Calculated properties

[LDA] (101) BaCo₂N₂ surface (I4/mcm), film 10.0 angstroms in thickness (remark: doubtful: it includes the strain energy of another functional's geometry): surface energy γ = 1.3 J m⁻²
[SevenNet-0 (machine-learned potential)] (110) Ca₂RuRhO₆ surface (C2/m), film 8.9 angstroms in thickness: surface energy γ = 1.1 J m⁻²
[HSE06] (112̄0) Ge₄C surface (R3̄m), film 3.7 angstroms in thickness (remark: doubtful: it includes the strain energy of another functional's geometry): surface energy γ = 0.6 J m⁻²
[HSE12s] Ba6CaMg (I4/mmm), (100) surface, 9.5 Å film (remark: doubtful: it includes the strain energy of another functional's geometry): surface energy γ = 0.3 J m⁻²
[rVV10] Cs2KI3 (P-3m1), (10-10) surface, 13.6 Å film (remark: doubtful: it includes the strain energy of another functional's geometry): surface energy γ = 0.3 J m⁻²
[r²SCAN] (110) MnCo₃B₂ surface (Fmm2), film 3.6 angstroms in thickness: surface energy γ = 2.4 J m⁻²
[SevenNet-l3i5 (machine-learned potential)] (010) CrRh₅ surface (Cmmm), film 11.2 angstroms in thickness: surface energy γ = 2.0 J m⁻²
[PET-OMat-S (machine-learned potential)] (100) Mn₃Si surface (Pmmn), film 4.1 angstroms in thickness: surface energy γ = 1.8 J m⁻²
[PET-OMat-S+D3(BJ) (machine-learned potential)] (101̄0) ZnTe surface (P6₃mc), film 11.1 angstroms in thickness: surface energy γ = 0.5 J m⁻²; vs lab value: ZnTe (F-43m): surface energy = 0.56 J/m² ((110) face, fracture energy, fracture experiments)
[PET-OMat-S (machine-learned potential)] (110) Fe₄Ir surface (I4/m), film 13.7 angstroms in thickness: surface energy γ = 2.6 J m⁻²
[HSE03] (112̄0) Ca₅ZnPb₃ surface (P6₃/mcm), film 9.4 angstroms in thickness (remark: doubtful: it includes the strain energy of another functional's geometry): surface energy γ = 0.8 J m⁻²
[HSE06] (101̄1) CaMg₂P₂O₈ surface (P3̄), film 3.8 angstroms in thickness: surface energy γ = 0.5 J m⁻²